Calculated properties

crystal, space group, system, theory, remark, result
HfNbSe4, No. 10, "2D form, 2 layers", r²SCAN+rVV10, -, average DOS within approximately ±0.2 eV of the Fermi level 0.394 states/eV per atom
body-centered cubic potassium, -, -, r2SCAN, -, average DOS within approximately ±0.2 eV of the Fermi level 0.684 states/eV per atom; avg. Fermi velocity vF 9.042 10⁵ m/s
WMoSi4, -, "(010) film, about 8 Å thick ({001} on the underlying tetragonal axes), with Ge for the outermost Si", PBE, doubtful, average DOS within approximately ±0.2 eV of the Fermi level 0.582 states/eV per atom
TaWTe4, No. 8, "2D form, 2 layers", PBEsol, -, average DOS within approximately ±0.2 eV of the Fermi level 0.536 states/eV per atom
RuIr, No. 123, -, LDA, -, average DOS within approximately ±0.2 eV of the Fermi level 0.879 states/eV per atom; avg. Fermi velocity vF 7.006 10⁵ m/s
VOClBr, Imm2, "sheet, 1 layer", vdW-DF-C09, -, average DOS within approximately ±0.2 eV of the Fermi level 0.437 states/eV per atom; DOS spin polarization near EF 99.83 %; maximum site-projected spin moment 1.091 μ_B
FeB (iron monoboride), -, "thin film exposing the (010) face, about 7 Å thick", PBE, -, average DOS within approximately ±0.2 eV of the Fermi level 0.917 states/eV per atom; maximum site-projected spin moment 1.598 μ_B
IrTe2 (iridium ditelluride), No. 12, "(110) surface plane, 9.3 Å film", PBE, -, average DOS within approximately ±0.2 eV of the Fermi level 0.550 states/eV per atom
L12 LaPd3, Pm-3m, "(111) surface, 4.8 Å film", PBE, -, average DOS within approximately ±0.2 eV of the Fermi level 0.324 states/eV per atom
ordered NiGe0.5Si0.5, No. 31, "(010) surface plane, 10.8 Å film", LDA, -, average DOS within approximately ±0.2 eV of the Fermi level 0.459 states/eV per atom
1T-PtSe2, P-3m1, -, optB88-vdW, -, average DOS within approximately ±0.2 eV of the Fermi level 0.226 states/eV per atom; avg. Fermi velocity vF 4.660 10⁵ m/s
HfTiGe2Si2, No. 5, -, PBEsol, -, average DOS within approximately ±0.2 eV of the Fermi level 0.348 states/eV per atom